DFT results

* GePtSn (F-43m), neutral germanium on the tin site, 24-atom cell, from the pure elements: HSE06 hybrid DFT (remark: doubtful: it includes the strain energy of another functional's geometry) E_f 0.30 eV
* O3Sn2Zn (Pmmn), nanosheet, 2 layers: HSE06+D3 ionization potential 4.83 eV
* Cd5S4Se2Zn (Pmm2), substitutional mercury on the cadmium site (next to 2 S and 2 Se), 1 in 20: SevenNet-l3i5 (machine-learned potential) substitutional energy 0.97 eV
* AsCuGa2Se2 (Cmc21): PBEsol+D3 calculated minimum direct band gap 0.240 eV